Calculated properties

Formula & Symmetry & Functional & Result \\
\hline
Rb4KCe3Se8 & R-3m & HSE06 & sizes of the largest moments within atomic spheres (Ce) 1.00 μB \\
Ba3Rh2ZrO9 & P6_3/mmc & HSE06 & sizes of the largest moments within atomic spheres (Rh) 0.64 μB; sizes of the largest moments within atomic spheres (O) 0.11 μB \\
Cs2BaNpO6 & Fm-3m & HSE06 & sizes of the largest moments within atomic spheres (O) 0.16 μB \\
Tl2VIBr5 & Imm2 & HSE06 & sizes of the largest moments within atomic spheres (V) 1.05 μB \\
Ba2YPdO6 & Fm-3m & HSE06 & sizes of the largest moments within atomic spheres (Pd) 0.40 μB \\
CoAlF5 & Immm & HSE06 & sizes of the largest moments within atomic spheres (Co) 2.62 μB \\
Cs2NaHgF6 & Fm-3m & HSE06 & sizes of the largest moments within atomic spheres (Hg) 0.34 μB; sizes of the largest moments within atomic spheres (F) 0.12 μB \\
Ir2O2F3 & C2/c & HSE06 & sizes of the largest moments within atomic spheres (Ir) 0.31 μB; sizes of the largest moments within atomic spheres (O) 0.23 μB \\